First-principles data

RPBE predicts that Ir_4 cluster on the clean Ti-terminated TiN(111) surface (lowest total energy among the structures sampled, no cluster-surface reaction) (remark: the same calculation in r2SCAN+rVV10 missed its lab check; a larger cell may hold a lower, longer shape; the slab's magnetism may be an artefact) has an average adatom–adatom binding energy per atom of the cluster, isolated-adatom reference (positive = attractive) of 0.01 eV, an E_detach (one atom to an isolated adatom) of 0.06 eV, a formation energy per atom with respect to bulk metal of -0.71 eV, a per-atom atomization energy of the supported cluster, to free atoms and the bare surface of 7.24 eV and an energy required to break up into separate 2- and 2-atom clusters on the surface of 0.27 eV. PBEsol gives 2-atom Mg cluster on H-passivated Si(111) with one H per surface Si atom (lowest total energy among the structures sampled, no cluster-surface reaction) (remark: the same calculation in r2SCAN+rVV10 missed its lab check) an average adatom–adatom binding energy per atom of the cluster, isolated-adatom reference (positive = attractive) of 0.15 eV, an E_detach (one atom to an isolated adatom) of 0.31 eV, a formation energy per atom with respect to bulk metal of 1.44 eV and a per-atom atomization energy of the supported cluster, to free atoms and the bare surface of 0.28 eV.